Computed values

aqueous GaCl2(H2O)-SbH2 + H3PO4 reaction (Ga–Sb cleavage, GaSb cluster model), 3 additional explicit water molecules, 1 M etchant, pathway in which the metal first binds the incoming group; ωB97M-V/C-PCM//B3LYP-D4 (remark: this method missed its lab check; the change with temperature is unreliable; the metal has fewer neighbors than in many solids, so may react far more easily than its film; the metal may hold too few waters; ωB97M-V's barriers on metals are below measured ones); log10 of the Eyring rate constant per bond (s⁻¹) at 80 °C and 1 M etchant: -2.6; log10 of the Eyring rate constant per bond (s⁻¹) at 160 °C and 1 M etchant: -0.8